Calculated properties

Within transition-state theory on rev-vdW-DF2, a single Zn adatom on bare β-Mo2N(001) (remark: the same calculation in r2SCAN+rVV10 missed its lab check on barriers) is found to have a rate per path of hopping in the easiest direction (25 °C) of 350 s⁻¹, a rate per path of hopping in the easiest direction (100 °C) of 52000 s⁻¹, a rate per path of hopping in the easiest direction (250 °C) of 1.5e+07 s⁻¹ and a rate per path of hopping in the easiest direction (400 °C) of 3.7e+08 s⁻¹. Within r2SCAN, H_i–H_i in rhombohedral perovskite AlLaO3 (charge +2, Ci symmetry, local vibrational mode: the 5th highest of 5, shared by the defect's H and H) is found to have a harmonic wavenumber of 886 cm-1. Within r²SCAN molecular dynamics, the recoil ejection of Al from the surface of clean Al(110) (kick along the outward normal to Al, 11 Al-Al bonds to the surface, 1.28 Å below the highest atom, 0.90 nm² cell at 0 K, one trajectory at 5.462 eV recoil) is found to have a kinetic energy of the Al along the normal (at 65.33 fs) of 2.93 eV, a kinetic energy of the Al along the normal (at 75.57 fs) of 2.37 eV, a kinetic energy of the Al along the normal (at 89.58 fs) of 1.71 eV, a kinetic energy of the Al along the normal (at 106.39 fs) of 1.12 eV and a kinetic energy of the Al along the normal (at 123.64 fs) of 0.74 eV. Within r2SCAN, interstitial P in ZrN in Fm-3m (most stable site, P takes a site of N and pushes that atom out, P next to 1 N, host N displaced off the lattice sites) is found to have a shortest P-N distance of 1.70 Å and a distance of P from the nearest ideal N site (a vacated one) of 0.02 Å. Within HSE06 on r²SCAN geometries, an O atom (bonded to 3 In and 2 Zn; 3.95 Å from the defect) at interstitial H (charge +1; as a hydroxyl; nearest metals In at 2.6 Å, Zn at 2.6 Å, In at 2.6 Å, In at 2.7 Å and In at 3.2 Å) in amorphous In-Zn oxide (In:Zn = 1:1) (remark: such values missed their lab check; a learned potential made the glass) is found to have a quadrupole coupling C_Q of ¹⁷O of 1.29 MHz. Within harmonic transition-state theory on optB88-vdW//rev-vdW-DF2, Cl transfer to the surface (WOCl4* → WOCl3* + Cl*) on the Si-terminated (112) slab of tetragonal WSi2 with a preadsorbed O layer of 12.1 atoms nm⁻² (A = 1.24 nm²) (remark: the same calculation in rev-vdW-DF2 missed its lab check on clean surfaces' barriers; the barrier may be far too high, as the path may not begin at the reactant's lowest pose; the surface itself rearranges; the layer rearranges into a higher form than its reference, and a lower one may exist; may include a further rebuilding of the surface; a lower path, on which other bonds change too, may exist) is found to have a log10 of the reaction probability per collision from the gas (300 °C, if the layer doesn't block it) of -7.3. An Au_Ge center in α-quartz GeO2 in P3_121 was studied in r2SCAN, where its distance from the Au atom to its nearest neighbour, O (charge +4) equals 1.90 Å, its displacement of the Au atom from the lattice site (charge +4) equals 1.79 Å, its distance from the Au atom to its nearest neighbour, O (charge +3) equals 1.90 Å, its displacement of the Au atom from the lattice site (charge +3) equals 1.45 Å, its distance from the Au atom to its nearest neighbour, O (charge 0) equals 1.97 Å and its displacement of the Au atom from the lattice site (charge 0) equals 0.21 Å. gaseous TaMe5 (name: pentamethyltantalum) was studied in binary-encounter-Bethe (BEB) theory on G0W0 levels//ωB97X-D3(BJ) (remark: not checked against measurements), where its electron-impact ionization rate coefficient (Maxwellian electrons, kT = 2 eV) equals 7.3e-16 m³/s, its electron-impact ionization rate coefficient (Maxwellian electrons, kT = 3 eV) equals 5.7e-15 m³/s, its electron-impact ionization rate coefficient (Maxwellian electrons, kT = 5 eV) equals 3.5e-14 m³/s and its electron-impact ionization rate coefficient (Maxwellian electrons, kT = 10 eV) equals 1.7e-13 m³/s. acidic W–N hydrolysis of WO2(OH)-NHWO2OH (oxidized W nitride surface cluster) with H3O⁺(aq) (hydrolysis reaction, 3 additional explicit waters, etchant concentration 1 mol/L) was studied in ωB97M-V/SMD//B3LYP-D4 (remark: this method missed its lab check; the metal has fewer neighbors than in many solids, so may react far more easily than its film; the metal may hold too few waters; ωB97M-V's barriers on metals are below measured ones; forms with a further bridge, which can be much lower, were left out), where its Gibbs energy barrier at 25 °C (largest rise from the reactants or any minimum reached first) equals 43.1 kJ/mol and its log10 of the Eyring rate per bond in s⁻¹ (25 °C, 1 mol/L of etchant) equals 5.2. the aqueous conversion of [Hg(C6H5N3)(H2O)5]²⁺ (distorted octahedral, singlet, ligand bound by 1 ring N, protonated at ring N) to [Hg(C6H5N3)(H2O)3]²⁺ (seesaw, singlet, ligand bound by 1 ring N, protonated at ring N) (balanced by liquid water; ligand, in any protonation state: benzotriazole) was studied in PBE0-D3(BJ)/SMD//B3LYP-D4 with no outer waters (remark: not checked against measurements), where its standard Gibbs energy change at 25 °C equals -6.8 kJ/mol. An O atom (bonded to 4 Zn; 3.85 Å from the defect) at an O vacancy holding one H (charge -1; as H on metal; the missing O was bonded to 1 Ga and 3 Zn; nearest metals Zn at 1.6 Å, Zn at 2.2 Å, Zn at 2.2 Å, Ga at 2.3 Å and Zn at 3.3 Å) in Ga-Zn-O in the amorphous phase (Ga:Zn at. ratio 1:5) was studied in r2SCAN (remark: such values missed their lab check; a learned potential made the glass; it may ionize in a larger cell; metals trap two of the electrons, and in HSE06 such forms are almost never as stable as charge +1; the sign means little, as η is near 1), where its quadrupole coupling C_Q of ¹⁷O equals -1.76 MHz and its field-gradient asymmetry η equals 0.96. Within r2SCAN, a Si vacancy near the interface of HfO2 on Si(001) (3.0 Å into the Si from interface 2, the lower (001) face of Si against HfO2, at a site bonded to 4 Si) (remark: one site in one model; one charge is only metastable; the same calculation in HSE06 missed its lab check) is found to have a transition level above valence band of Si (-1/-2) of 1.02 eV. A Sb_Si center in NiSi2 in Fm-3m (element-rich limits at μi = μi(pure element) or where a vacancy formation energy reaches zero, other compounds neglected) was studied in PBEsol on r²SCAN geometries (remark: not checked against measurements), where its solution energy (Ni-rich, Sb from bulk Sb) equals 1.26 eV and its solution energy (Si-rich, Sb from bulk Sb) equals 1.94 eV. Within LC-ωPBE, a Si dangling bond (backed by two Si and one O) near the interface of Al2O3 on Si(001) (0.6 Å into the Si from interface 1, the upper (001) face of Si against Al2O3, total charge 0, reaction: Si• + H2S → Si-SH + H) (remark: one path at one site in one model; the bonds that change differ from those named; the released atom ends up bonded, not free; only one step of a longer route, starting from an intermediate; not checked against measurements) is found to have a reverse barrier of 0.45 eV. An ordered monolayer of the carboxylic acid C12H24O2 (R-COOH → RCOO* + ½ H2, R = undecyl) on clean Ir(111) was studied in rev-vdW-DF2 (remark: not checked against measurements; a thicker slab probably binds a little more strongly; a small difference, which magnifies errors), where its reaction energy per added molecule (on going from 3.93 to 4.49 per nm², negative if favourable) equals -2.1 eV and its reaction energy per added molecule (on going from 4.49 to 5.24 per nm², negative if favourable) equals -1.0 eV. Within r²SCAN+rVV10, an α-In2Se3-type Ga2Se2Te monolayer ordered Se-Ga-Te-Ga-Se upward (6-fold metals, middle anion centred, AbCaB, polar-phase lattice parameters) (remark: not checked against measurements; rough, as the gap is nearly or fully closed; the gap closes away from the polar form, so it's sensitive to the k-mesh; the polar form is unstable) is found to have an energy relative to the polar form of 192.53 meV per 5-atom cell. Within HSE06, Zr_Hf–N_i in baddeleyite-type HfO2 (charge 0, spin 1/2, about C1 symmetry, nucleus: N with 1 O at 1.38 Å, 2 Hf at 2.18 to 2.21 Å and 1 Zr at 2.73 Å, part of the defect and with the most spin) (remark: this charge is never the stable one) is found to have a net p spin on the atom (in its PAW sphere) of 0.479 electrons. Within r2SCAN, Be_Si–Cl_C in 4H-SiC (at the h site of C and the k site of Si, spin moment 1 μB in charge state 0 and 0 μB in charge state -1) (remark: depends on the cell's size; this method missed its lab check) is found to have a transition level above valence band (0/-1) of 2.43 eV and a transition level below conduction band (0/-1) of 0.17 eV. A Cl atom (bonded to Si of the surface; one of 2 alike) of reacted PCl3 (split into P (on Co and Si), 2 × Cl (on Si) and Cl (on Co and Si)) on clean Si-Co-Si trilayer-terminated CoSi2(111) (coverage = 0.91/nm2) was studied in r²SCAN+rVV10 (remark: other products may be lower), where its bond length Cl-Si (to the surface) equals 2.09 Å and its height above the adsorbate-free surface's top heavy atom equals 2.2 Å. an osmium adatom on gold (100) was studied in PBEsol (remark: the same calculation in r2SCAN+rVV10 missed its lab check on barriers; the adatom is metastable, as it's lower once it enters or rearranges the surface), where its hopping diffusion barrier in the easiest direction equals 1.690 eV and its barrier for exchange with a surface atom equals 0.124 eV. GaP:Ge (F-43m, [Ge] = 1.5×10²¹ cm⁻³, 6.25% of the Ga sublattice) (neutral dopants in a periodic supercell, undoped r2SCAN lattice parameters, without SOC) was studied in r2SCAN (remark: not checked against measurements), where its shift of the valence band edge on doping (aligned at the host's cores) equals -0.068 eV, its spectral weight kept by the valence band edge equals 99 %, its share of the valence band edge on Ge equals 1.0 %, its shift of the conduction band edge on doping (aligned at the host's cores) equals -0.178 eV, its spectral weight kept by the conduction band edge equals 80 % and its share of the conduction band edge on Ge equals 14 %. Within r²SCAN+rVV10//rev-vdW-DF2, the reaction (CH3)2NNH2* → N(CH3)2* + NH2* on Ru(0001) precovered with 1.9 (Cp) per nm² (A = 1.59 nm²) (remark: the same calculation in rev-vdW-DF2 missed its lab check on clean surfaces' barriers) is found to have an activation barrier from the adsorbed reactant of 0.49 eV. A Fe_Si center in zinc-blende SiGe (atomically ordered alloy, global-minimum geometry for each charge state q) was studied in HSE06 (remark: not checked against measurements), where its lowest principal value of the elastic dipole (positive if it expands the crystal) (charge -2, Fermi level at the valence band top) equals 2.5 eV, its middle principal value of the elastic dipole (positive if it expands the crystal) (charge -2, Fermi level at the valence band top) equals 2.5 eV and its highest principal value of the elastic dipole (positive if it expands the crystal) (charge -2, Fermi level at the valence band top) equals 3.7 eV. A Zn atom (bonded to 4 O; 3.17 Å from the defect) at an O vacancy holding two H (charge 0; as two H on metals; the missing O was bonded to 1 Ga and 3 Zn; nearest metals Ga at 1.8 Å, Zn at 2.1 Å, Zn at 2.2 Å, Zn at 3.1 Å and Zn at 3.2 Å) in Ga-Zn-O in the amorphous phase (Ga:Zn at. ratio 1:2) was studied in HSE06 on r²SCAN geometries (remark: such values missed their lab check; a learned potential made the glass; includes a lasting rearrangement of the glass), where its quadrupole coupling C_Q of ⁶⁷Zn equals -21.2 MHz.